Calculations on triclinic Li3Hg2In3Se6S2 (P1, triclinic) with SevenNet-0 (machine-learned potential) yield a shear modulus (Hill average) of 12.50 GPa, a Young's modulus (Hill average) of 33.13 GPa, a highest zone-centre vibration of the computed cell of 313.4 cm⁻¹, an energy of mixing from Li3Hg2In3Se8 and Li3Hg2In3S8 in the P-4 structure of 1.151 meV/atom, a Poisson's ratio (Hill average) of 0.325 and a longitudinal speed of sound in a polycrystal of 3.104 km/s.
Calculations on a neutral Np vacancy in hexagonal neptunium diboride (P6/mmm, hexagonal) (periodic cell with 24 atoms) with LDA yield a density of states within about 0.4 eV of the Fermi level of 1.106 states/eV per atom, a spin polarisation near the Fermi level of -2.51 %, a net spin moment of the cell of 1.069 μB and a largest spin moment on one atom of 1.132 μB.
With LDA, we obtain for orthorhombic MgScPt4Si2 (Amm2, orthorhombic) a density of states within about 0.4 eV of the Fermi level of 0.306 states/eV per atom.
With LDA, we obtain for a neutral Ti vacancy (site 2 of 2) in Ti2AlN (R3m) (28-atom cell, from the pure elements) (remark: doubtful: it includes the strain energy of another functional's geometry) a formation energy of 3.90 eV.
With PET-OMAD-S (machine-learned potential), we obtain for orthorhombic Ba5RhAu2 (Pbam, orthorhombic) a shear modulus (Hill average) of 10.40 GPa, a Young's modulus (Hill average) of 27.19 GPa, a Poisson's ratio (Hill average) of 0.307, a longitudinal speed of sound in a polycrystal of 2.309 km/s, a transverse speed of sound in a polycrystal of 1.219 km/s and an elastic Debye temperature of 123.9 K.
Calculations on V6NiPt3 (Amm2) with SOGGA yield a volume of 13.2 Å³/atom.
Calculations on a neutral Si-on-C antisite in CeCr2CSi2 (P4/mmm) (24-atom cell, from the pure elements) with PET-OMat-S (machine-learned potential) yield a formation energy of 1.68 eV.
With r²SCAN+rVV10, we obtain for a nanosheet of monoclinic TaGaOCl4 (C2, monoclinic) (number of layers: 1) a formation energy of -1.66 eV/atom.
With PBEsol, we obtain for hexagonal NiCo2Ge2 (P-6m2, hexagonal) (remark: not the ground state) a volume of 12.5 Å³/atom.
Calculations on a neutral Sb-on-Nb antisite in Nb3Sb (Pm-3n) (32-atom cell) with r2SCAN yield a mean outward shift of the defect site's first shell of neighbours of 0.044 Å and a largest shift of a host atom of 0.124 Å.
Calculations on the (100) surface of CaTiIr2Ge (I-4m2) (8.1 Å film) with PBEsol yield a surface energy of 1.53 J/m2.
With r2SCAN, we obtain for Ru on the Cu site in chalcopyrite copper gallium telluride (I-42d, tetragonal) (1-in-10 replacement) a lattice constant a of 6.043 Å, a lattice constant c of 12.05 Å, a mean distance from the doped site to its 4 nearest neighbours of 2.626 Å and a change in volume per atom of 0.601 %.
With r²SCAN+rVV10, we obtain for the (0001) surface of NiSe (P63/m) (5.6 Å film) a surface energy of 0.61 J/m2.
Calculations on tetragonal Sc4AgZn (P4/mmm, tetragonal) with r²SCAN+SOC yield a formation energy of -0.20 eV/atom.
Calculations on cubic palladium phosphide sulfide (P2_13, cubic) with rMS-RPBEl yield a density of states within about 0.4 eV of the Fermi level of 0.453 states/eV per atom.
With rVV10, we obtain for a nanosheet of monoclinic Sn2TeSe6 (C2/m, monoclinic) (number of layers: 1) a formation energy of -0.09 eV/atom.
With LDA, we obtain for the (110) facet of tetragonal Ti5Ru3 (P4/mmm, tetragonal) (8.6 Å thick film) a density of states within about 0.2 eV of the Fermi level of 0.757 states/eV per atom.
Calculations on Al on the Zn site in trigonal Zr3IrRhAuZn3 (P3, trigonal) (1-in-9 replacement) with PET-OMat-S (machine-learned potential) yield a substitution energy of -0.53 eV.
With rVV10, we obtain for cubic CoMg4 (Pm-3m, cubic) a highest zone-centre vibration of the computed cell of 383.5 cm⁻¹ and a Poisson's ratio (Hill average) of 0.363.
With optB88-vdW, we obtain for a neutral Ar interstitial in La3Ru2 (R-3c) (30-atom cell, La-rich) (remark: doubtful: it includes the strain energy of another functional's geometry) a formation energy of 2.35 eV.
Calculations on YBiSe (P4/nmm) with MACE-MPA-0 (machine-learned potential) yield a formation energy of -1.20 eV/atom.
Calculations on TaRuNi4 (F-43m) with OFR2 yield a density of states within about 0.4 eV of the Fermi level of 1.223 states/eV per atom, a spin polarisation near the Fermi level of -8.60 % and a largest spin moment on one atom of 0.356 μB.
With PBEsol, we obtain for Bi on the Pt site in cubic PtAg3 (Pm-3m, cubic) (1-in-8 replacement) a substitution energy of 0.01 eV.
Calculations on the (10-10) surface of CaLa2Te3 (P-3m1) (7.8 Å film) with PBEsol yield a density of states within about 0.2 eV of the Fermi level of 0.949 states/eV per atom.
Calculations on the (10-11) facet of trigonal Ba2Ca7 (P-31m, trigonal) (10.1 Å thick film) with r²SCAN+D3(BJ) yield a density of states within about 0.2 eV of the Fermi level of 1.414 states/eV per atom.
Calculations on the (010) facet of monoclinic AgInSTe (Cc, monoclinic) (13.0 Å thick film) with MS1 yield a theoretical smallest direct gap of 1.214 eV.
Calculations on a neutral As interstitial in InGa5P5As (Cm) (36-atom cell, from the pure elements) with PBEsol yield a formation energy of 2.94 eV.
Calculations on Mg4RuRhIrAu (P2/m) with r2SCAN yield a formation energy of -0.34 eV/atom.
With PBEsol, we obtain for a neutral Br vacancy (site 2 of 2) in orthorhombic Tl2PdClBr3 (Amm2, orthorhombic) (pure-element reservoirs, 28-atom supercell) a formation energy of 2.14 eV.
With HSE06, we obtain for Sr substituting for Ba in BaYAgTe3 (Cmcm) (1 in 6) a substitution energy of 0.49 eV.
With HSE06, we obtain for monoclinic Mn3Rh2Se8 (C2/m, monoclinic) (remark: not the ground state) a density of states within about 0.4 eV of the Fermi level of 0.135 states/eV per atom, a spin polarisation near the Fermi level of 88.30 % and a largest spin moment on one atom of 4.619 μB.
With PBEsol, we obtain for a neutral Ga vacancy (site 3 of 3) in monoclinic ZrCu6Ga6 (C2/m, monoclinic) (pure-element reservoirs, 26-atom supercell) a formation energy of 1.77 eV.